Formula  System  Functional  Remark  Bader charge of O (ground state) [e]  Bader charge of O (with the core hole, counting its charge) [e]
amorphous SiO2 bearing 4.1 fluorine atoms per square nanometer  surface O atom (bonded to Si, and to B of the adsorbate; level with the adsorbate-free surface's top heavy atom) beside reacted BCl3 (split into BCl2 (on O) and Cl (on Si)), areal coverage of 0.69 per square nanometer  r2SCAN on r2SCAN+rVV10 geometries  one small patch, and a learned potential made the glass; the surface is metastable, as it has a lower form; other products may be lower  -1.59  -0.89